Computed values

RbLi2Sb (space group Pmmn), gap: own, wavelength: 589, thickness: 500
functional: r2SCAN with independent particles and r2SCAN's gap, where absorption reaches 1 per μm
E(α = 1 μm⁻¹): 1.76 eV

I$_2$NbSe$_2$ (space group C2/m, monoclinic)
functional: r2SCAN+rVV10 with independent particles and r2SCAN+rVV10's gap, where absorption reaches 1 per μm
remark: by direct transitions alone, 0.19 eV above the indirect gap
E(α = 1 μm⁻¹): 1.49 eV

Ce$_4$N$_4$Te$_3$ (space group Amm2, orthorhombic)
functional: r2SCAN with independent particles and r2SCAN's gap, where absorption reaches 1 per μm
remark: by direct transitions alone, 0.03 eV above the indirect gap
E(α = 1 μm⁻¹): 0.30 eV

AlO$_8$TaTh$_2$ (space group P2, monoclinic)
functional: an independent-particle absorption spectrum (r2SCAN, shifted to HSE06's gap)
remark: by direct transitions alone, 0.09 eV above the indirect gap
E(α = 1 μm⁻¹): 5.65 eV